Calculated properties

Calculations on hexagonal ZnO (P63mc) with Re substituting for 2.78% of the Zn atoms (1.2×10²¹ cm⁻³) (periodic array of neutral dopants, undoped r2SCAN lattice, site symmetry 1, no SOC) with HSE06 on r2SCAN geometries (remark: not checked against measurements; another form is close in energy, and other methods may prefer it) yield a calculated mean energy of the minority-spin Re d level in the gap (above the valence band edge) of 1.99 eV, a calculated bottom of the minority-spin Re d level in the gap (above the valence band edge) of 1.76 eV, a calculated top of the minority-spin Re d level in the gap (above the valence band edge) of 2.11 eV, a filling of the minority-spin Re d level in the gap of 100 % and a share on Re of the minority-spin Re d level in the gap of 30 %.